Calculations on CHCCHCHC(ads) → CCHCHCC(ads) + H(ads) on Al/Cu-terminated η2-CuAl(001) in the b < c < a axis setting with RPBE//rev-vdW-DF2 (remark: not checked against measurements) yield an energy of reaction with all species adsorbed separately of 0.35 eV.
Calculations on the reaction H2* → 2 H* on Si-terminated NiSi2(111) precovered with 13.0 Si per nm² (1.15 nm² cell) with r2SCAN+rVV10//rev-vdW-DF2 (remark: not checked against measurements) yield an energy of reaction with all species adsorbed separately of -0.67 eV.
Calculations on the etch step (*Ge)GeBr3 + Cl2(g) → *GeCl + GeBr3Cl(g) (Cl2 breaking the last Ge-Ge back bond; once the site has reacted with 2 Br2) on Ge(100)-2×1 with the dangling bond of every dimer atom saturated by one Br (lateral cell size: 1.28 nm²) with rev-vdW-DF2//r2SCAN+rVV10 (remark: not checked against measurements; includes the strain of a crowded layer; may include the relief of strain in an etched pit) yield a reaction energy ΔEr (free reactants → free products) of -3.16 eV.
With r2SCAN+rVV10//rev-vdW-DF2, we obtain for the dissociation of adsorbed ZnCl2 into adsorbed ZnCl and Cl on W(110) (remark: this method puts whole depositions too far uphill) an energy of reaction with all species adsorbed separately of -0.86 eV.
With rev-vdW-DF2, we obtain for the Langmuir–Hinshelwood step CH3OH* + I* → CH3O* + HI* on the (110) surface of Mo precovered with 5.3 I per nm² (periodic surface cell of 1.12 square nanometres) (remark: not checked against measurements; the layer rearranges into a higher form than its reference, and a lower one may exist) an energy of reaction with all species adsorbed separately of 0.65 eV.
With r2SCAN+rVV10//rev-vdW-DF2, we obtain for the elementary step Al(N(CH3)2)(CH3)2* → Al(CH3)2* + N(CH3)2* on Al-terminated D0_23 ZrAl3(110) (remark: this method puts whole depositions too far uphill) an energy of reaction with all species adsorbed separately of -0.02 eV.
With r2SCAN+rVV10//rev-vdW-DF2, we obtain for the Langmuir–Hinshelwood step cyclo[CCH(O)CH2CH2CCHCH2CH2](a) + O(a) → cyclo[CCCH2CH2CCH(O)CH2CH2](a) + OH(a) over Ir(100) (remark: not checked against measurements) an energy of reaction with all species adsorbed separately of -0.66 eV.
Calculations on the reaction Si-O + HBr → Si-Br + H-O of one molecule with one Si-O bond in non-crystalline silicon oxycarbide containing 9 atom % C but no H (simulation cell Si42C10O64) (one representative site, d(Si–O) = 1.66 Å, ∠Si–O–Si = 129°, attacked Si bound to 3 O + 1 C, leaving O to 2 Si) with rev-vdW-DF2 on r2SCAN+rVV10 geometries (remark: the same calculation in r2SCAN+rVV10 missed its lab check on reaction energies; the glass is a bond-switching model; the attacked bond doesn't fully break) yield an E(product) − E(empty glass) − E(free molecule) of 1.60 eV.
With rev-vdW-DF2, we obtain for the reaction SiHCl3* → SiHCl2* + Cl* on Ni/Si-terminated NiSi(010) (axes b < a < c) (remark: not checked against measurements) an energy of reaction with all species adsorbed separately of -0.59 eV.
Calculations on the reaction N2H4* → 2 NH2* on Ru(0001) precovered with 5.9 Cl per nm² (1.02 nm² cell) with r2SCAN+rVV10//rev-vdW-DF2 (remark: not checked against measurements) yield an energy of reaction with all species adsorbed separately of -1.09 eV.
With r2SCAN+rVV10//rev-vdW-DF2, we obtain for the dissociation of adsorbed SiCl4 into adsorbed SiCl3 and adsorbed Cl on the Si-terminated (021) surface of ZrSi2 (c < a < b setting) (remark: not checked against measurements) an energy of reaction with all species adsorbed separately of -1.77 eV.
Calculations on C2H6(a) → C2H5(a) + H(a) on the Al-terminated (10-11) face of Ni2Al3 with optB88-vdW//rev-vdW-DF2 (remark: not checked against measurements) yield an energy of reaction with all species adsorbed separately of -0.51 eV.